DFT results

With rev-vdW-DF2, we obtain for the band of the Si-O stretch of OH bonded to Si (mixed with the motion of the slab's own bonds; 4 modes per cell) at the reacting site before the step Mg-O-H* + HfCl4 → Mg-O-HfCl3* + HCl (earlier: MgCp2 binds at O-H and loses Cp as CpH, then H2O replaces the grafted group's Cp with OH, releasing CpH) on α-cristobalite SiO2(101) with 4.9 single silanols per nm² (1.6 nm² cell) (remark: other bonds also changed, which the equation doesn't show) a mean length of the stretching bonds of 1.651 Å. Calculations on the band of the symmetric Ru-C stretch of CH bonded to two C and Ru (mixed with the bend of OH bonded to Hf and Ru; one mode per cell) at the reacting site after the step O-H* + Ru(EtCp)(dmpd) → O-Ru(EtCp)* + Hdmpd (dmpd = 2,4-dimethylpentadienyl) on hydroxylated monoclinic HfO2(-111), with 2.3 terminal OH and 2.3 bridging OH per nm² (1.3 nm² cell) with GGA-PBEsol (remark: the product may have lower forms) yield a mean length of the stretching bonds of 2.116 Å. With rev-vdW-DF2, we obtain for the band of the Si-B stretch of BH2 bonded to Si (one mode per cell) at the reacting site after the step BH3(g) → BH2* + H* (at the two atoms of one dimer (bare Si and bare Si)) on clean Si$_{0.25}$Ge$_{0.75}$(001)-2×1 slab (slab model with a cell area of 2.5 nm²) (remark: the product may have lower forms) a mean length of the stretching bonds of 1.947 Å. Calculations on the band of the antisymmetric Si-C stretch of CH3 bonded to Si (mixed with the rock of CH3 bonded to Si; 2 modes per cell) at the reacting site after the step SiMe3(NMe2) → SiMe3* + NMe2* on bare Cu(100) (1.0 nm² cell) with GGA-PBEsol (remark: the product may have lower forms) yield a mean length of the stretching bonds of 1.902 Å. Calculations on the band of the Mo-O stretch of O bonded to Al and Mo (one mode per cell) at the reacting site before the step O-MoCl4* + H2O → O-MoCl3(OH)* + HCl (earlier: MoCl5 binds at O-H and loses Cl as HCl) on hydroxylated (0001) surface of α-Al$_{2}$O$_{3}$ at a bridging OH coverage of 15.3 nm⁻² (slab model with a cell area of 1.4 nm²) with rev-vdW-DF2 yield a mean length of the stretching bonds of 1.720 Å. Calculations on the band of the Mo-Cl stretch of Cl bonded to Mo (mixed with the Ru-O stretch of O bonded to Mo and Ru; one mode per cell) at the reacting site before the step MoO2Cl* → MoO2* + Cl* (earlier: MoO2Cl2 dissociates at its bond to Cl) on bare (0001)-oriented Ru (slab model with a cell area of 1.0 nm²) with r2SCAN+rVV10 yield a mean length of the stretching bonds of 2.265 Å, a Cartesian force constant between the bond's two atoms (along the bond) of 14.0 eV/Å² and a share of the named motion in the band of 65 %. With GGA-PBEsol, we obtain for the band of the Ge-H stretch of GeH bonded to three Si (one mode per cell) at the reacting site before the step H* + H* → H2(g) (at an adatom and the nearest rest atom (Si-H and Ge-H)) on otherwise clean Si(111)-2×2 with adatoms (1.5 nm² cell) a mean length of the stretching bonds of 1.547 Å. Calculations on the band of the symmetric C-H stretch of CH3 bonded to Si (3 modes per cell) at the reacting site after the step O-H* + SiMe3(NMe2) → O-SiMe3* + HNMe2 on O-capped TiN(111), 1 ML O at next-layer N sites, H on one O in three (slab model with a cell area of 0.9 nm²) with rev-vdW-DF2 (remark: an idealized termination; the product may have lower forms) yield a mean length of the stretching bonds of 1.103 Å. With r2SCAN+rVV10, we obtain for the band of the N-H stretch of weakly hydrogen-bonded NH2 bonded to Hf and Si (the lower in wavenumber of 2 such; one mode per cell) at the reacting site after the step N-H* + HfBr4 → N-HfBr3* + HBr on (0001) surface of β-Si$_{3}$N$_{4}$ bearing 6.0 NH$_{2}$ and 6.0 NH per square nanometer (slab model with a cell area of 1.5 nm²) (remark: the product may have lower forms) a mean length of the stretching bonds of 1.025 Å, a Cartesian force constant between the bond's two atoms (along the bond) of 36.6 eV/Å² and a hydrogen-bond length from H to Br of 2.37 Å. Calculations on the band of the antisymmetric Rh-O stretch of O bonded to three Rh (2 modes per cell) at the reacting site after the step OMe* → O* + CH3* (earlier: OMe is adsorbed alone) on bare (111)-oriented Rh (slab model with a cell area of 1.0 nm²) with GGA-PBEsol (remark: the product may have lower forms) yield a mean length of the stretching bonds of 1.985 Å. With r2SCAN+rVV10, we obtain for the band of the C-H stretch of CH3 bonded to C (the higher in wavenumber of 2 such; one mode per cell) at the reacting site before the step Et* → CH2=CH2* + H* (earlier: Et is adsorbed alone) on bare (110)-oriented Mo (slab model with a cell area of 1.1 nm²) a mean length of the stretching bonds of 1.092 Å and a Cartesian force constant between the bond's two atoms (along the bond) of 30.5 eV/Å². Calculations on the band of the Ga-O stretch of OH bonded to Ga (one mode per cell) at the reacting site before the step O-AlCl2* + H2O → O-AlCl(OH)* + HCl (earlier: AlCl3 monomer binds at O-H and loses Cl as HCl) on amorphous InGaZnO4 with 6.9 OH per nm² (1.2 nm² cell) with rev-vdW-DF2 (remark: one small patch, and a learned potential made the glass) yield a mean length of the stretching bonds of 1.833 Å.